Computed values

Task: estimate the DFT-PBEsol result for InAu2Gd2 (P4/mbm, tetragonal).
Answer: electronic density of states near the Fermi level (within about 0.2 eV) 0.743 states/eV per atom, Voigt–Reuss–Hill shear modulus 33.49 GPa, E_Hill 88.92 GPa, C11 122.5 GPa, C12 66.71 GPa and C13 72.35 GPa

Q: What does DFT-PBEsol give for NiLa (P6_3/mmc, hexagonal)?
A: The electronic density of states near the Fermi level (within about 0.2 eV) is 0.932 states/eV per atom and the mean Fermi speed is 3.674 10⁵ m/s.